Simulation summary

HSE06, as a correction to r2SCAN+rVV10 gives a Sn4(CO3)Cl6·H2O(0 1 2) slab (P2_1/m) a HSE06 ionization potential of 6.70 eV.
r2SCAN+rVV10, without spin-orbit coupling, at 300 K predicts that SrZnSe2 (I-42d) has an electron DOS mass of 0.20 mₑ and a m*_DOS,h of 0.59 mₑ.
r2SCAN+rVV10 predicts that a Ru2KSb2(0 0 1) slab (I4/mmm) has a work function Φ of 2.1 eV.
r²SCAN gives AlZnAsSe (Pmn2_1) a B_0 of 69 GPa.
r²SCAN predicts that MnCo2Ga8 (I4/mmm) has an average volume per atom of 16 Å3/atom.
r²SCAN predicts that a TiSc5N6(1 3 1) slab (C2/m) (remark: on (131), next to N and Sc) has an activation barrier E_a for H2(ads) dissociation calculated with the r2SCAN functional of 0.59 eV, a kinetic barrier to dissociative adsorption of H2 gas with the r2SCAN meta-GGA of 0.498 eV, a r2SCAN dissociative adsorption energy of H2 (adjacent fragments) of 0.34 eV and a DFT-r2SCAN transition-state energy for bond cleavage in H2 of 0.50 eV.
r²SCAN predicts that a Cu2MgCa2(1 0 0) slab (C2/c) has a work function Φ of 3.2 eV.
HSE gives Sr3InP3 (Pnma) a computed bandgap energy of 1.4 eV.